First-principles data

[r²SCAN+U] Rb5Fe4O9 [C2]: formation energy = -1.67 eV atom⁻¹